reaction Rh(EtCp)(cod)* → Rh(cyclo[C(CHCH3)CHCHCHCH])(cod)* + H* on Rh(111) precovered with 5.7 CO per nm², 1.57 nm² cell, cod: 1,5-cyclooctadiene | RPBE//rev-vdW-DF2 | reaction barrier measured from the adsorbed reactant: 0.53 eV | transition-state destabilisation relative to the clean surface, both energies referenced to the gas (positive = less stable): -0.52 eV
the reaction HCHO* → HCO* + H* on Mo(110) precovered with 10.7 F per nm², 1.12 nm² cell | optB88-vdW//rev-vdW-DF2 (remark: the same calculation in rev-vdW-DF2 missed its lab check on clean surfaces' barriers; the layer rearranges into a higher form than its reference, and a lower one may exist; the layer has a lower arrangement that the search missed) | reaction barrier measured from the adsorbed reactant: 0.49 eV | Ea of the reverse step, with the products adsorbed apart as the reference: 0.95 eV
the reaction Pt(Cp)* → Pt* + (Cp)* on Pt(111) | r²SCAN+rVV10//rev-vdW-DF2 (remark: the same calculation in rev-vdW-DF2 missed its lab check) | reaction barrier measured from the adsorbed reactant: 0.34 eV
SiCl₂CH₃* dissociation into CH₃* and SiCl₂* on the Co/Si-terminated CoSi₂(110) surface | RPBE//rev-vdW-DF2 | reaction barrier measured from the adsorbed reactant: 1.06 eV
reaction Hf(CH3)(NH2)Cp2* → Hf(CH3)Cp2* + NH2* on Hf/N-terminated HfN(100) | rev-vdW-DF2 (remark: this method missed its lab check) | reaction barrier measured from the adsorbed reactant: 0.83 eV
the reaction CHNH* → CNH* + H* on Al-terminated Ni2Al3(10-11) | rev-vdW-DF2 (remark: this method missed its lab check) | reaction barrier measured from the adsorbed reactant: 2.04 eV
reaction dmap* → CH3N(CH3)CH2C(CH3)O* + H* on Al/Cu-terminated θ-CuAl2(101), dmap: 1-dimethylamino-2-propoxide | RPBE//rev-vdW-DF2 (remark: the barrier may be too low, as DFT didn't follow the whole path) | reaction barrier measured from the adsorbed reactant: 1.67 eV
reaction Ru(CH2CHCHCH2)(PhEt)* → Ru(PhEt)* + CH2CHCHCH2* on Ru(10-15) precovered with 1.2 PhEt per nm², 1.69 nm² cell, PhEt: ethylbenzene | rev-vdW-DF2 (remark: this method missed its lab check on clean surfaces' barriers; an adsorbate's ring lies on the surface, and has nearly left its metal; the barrier may be too high, as the path starts above the reactants' lowest state; the saddle has no imaginary mode on a rigid slab) | reaction barrier measured from the adsorbed reactant: 0.77 eV
bond scission in HCOOH* to give HCO* and OH* on Ir(111) with a pre-existing CH₂CHCH₂ adlayer of density 2.9 nm⁻², supercell area of 1.03 nm² | r²SCAN+rVV10//rev-vdW-DF2 (remark: the same calculation in rev-vdW-DF2 missed its lab check on clean surfaces' barriers) | reaction barrier measured from the adsorbed reactant: 0.22 eV | Ea of the reverse step, with the products adsorbed apart as the reference: 0.40 eV | transition-state destabilisation relative to the clean surface, both energies referenced to the gas (positive = less stable): 0.00 eV
the reaction ZrI* → Zr* + I* on Al-terminated D023-ZrAl3(110) | optB88-vdW//rev-vdW-DF2 (remark: the same calculation in rev-vdW-DF2 missed its lab check) | reaction barrier measured from the adsorbed reactant: 0.97 eV
reaction Al(EtCp)I* → AlI* + (EtCp)* on Al-terminated NiAl(100) | optB88-vdW//rev-vdW-DF2 (remark: the same calculation in rev-vdW-DF2 missed its lab check; an adsorbate's ring lies on the surface, and has nearly left its metal; the barrier may be far too high, as the path may not begin at the reactant's lowest pose) | reaction barrier measured from the adsorbed reactant: 0.58 eV
Si₃H₈* dissociation to SiH₃SiH₂SiH₂* + H* over F-precovered (15.4 nm⁻²), Si-terminated C54-TiSi₂(111), supercell area of 1.36 nm² | r²SCAN+rVV10//rev-vdW-DF2 (remark: the same calculation in rev-vdW-DF2 missed its lab check on clean surfaces' barriers; the surface itself rearranges; the layer rearranges into a lower form than its reference; an adsorbed state may be short-lived; it may split as it lands; the layer has a lower arrangement that the search missed; counts from the reactant's rearranged layer; may include a further rebuilding of the surface) | reaction barrier measured from the adsorbed reactant: 1.47 eV
the reaction SiCl4* → SiCl3* + Cl* on Si-terminated IrSi(011) (axes b < a < c) precovered with 2.5 CH2CHCH2 per nm², 1.57 nm² cell | rev-vdW-DF2 (remark: this method missed its lab check on clean surfaces' barriers; the barrier may be too high, as the path starts above the reactants' lowest state) | reaction barrier measured from the adsorbed reactant: 1.30 eV | TS energy vs. gas-phase reactant: 0.91 eV | transition-state destabilisation relative to the clean surface, both energies referenced to the gas (positive = less stable): 0.55 eV
reaction Co(iPr-amd)2* → Co(CH3CH(CH3)NC(CH3)NC(CH3)CH3)(iPr-amd)* + H* on Co/Si-terminated CoSi(100) precovered with 10.2 H per nm², 1.56 nm² cell, iPr-amd: N,N'-diisopropylacetamidinate | optB88-vdW//rev-vdW-DF2 (remark: the same calculation in rev-vdW-DF2 missed its lab check on clean surfaces' barriers; close to its periodic image, so may depend on the cell's size; the barrier may be far too high, as the path may not begin at the reactant's lowest pose) | reaction barrier measured from the adsorbed reactant: 0.87 eV
surface reaction cyclo[CH(SiI₂)CHCHCHCH]* → (Cp)* + SiI₂* over the (110) surface of tetragonal MoSi₂, Mo/Si-terminated | optB88-vdW//rev-vdW-DF2 (remark: the same calculation in rev-vdW-DF2 missed its lab check) | reaction barrier measured from the adsorbed reactant: 0.87 eV
decomposition of adsorbed Al(N(CH₃)₂)Cl to surface-bound Al(N(CH₃)₂) and an adsorbed chlorine atom on the Al/Ru-terminated (110) surface of RuAl | r²SCAN+rVV10//rev-vdW-DF2 (remark: the same calculation in rev-vdW-DF2 missed its lab check; the slab's lower magnetic state isn't used) | reaction barrier measured from the adsorbed reactant: 0.32 eV